Within r2SCAN on HSE06 geometries, Ge on Al's site next to Li on Al's site in wurtzite AlN (P63mc) (charge +1, spin 1, about C1 symmetry, nucleus: N with 3 Al at 1.89 to 1.92 Å and 1 Li at 2.17 Å, with the most spin) (remark: the ground state is unsure) is found to have a quadrupole coupling eQVzz/h of ¹⁴N of 5.36 MHz and a net spin on the atom (in its Voronoi cell) of 0.717 electrons.